## dissociation AlH(Me-amd)* → AlH* + Me-amd* on the Ru(0001) surface, Me-amd: N,N'-dimethylacetamidinate
r²SCAN+rVV10//rev-vdW-DF2 results
remark: this method puts whole depositions too far uphill
reaction energy (each species adsorbed separately): 0.24 eV

## the reaction cyclo[CH2CH2CH2CH2CH]* → cyclo[CH2CH2CH2CHCH]* + H* on Mo(111)
rev-vdW-DF2 results
remark: not checked against measurements
reaction energy (each species adsorbed separately): -0.57 eV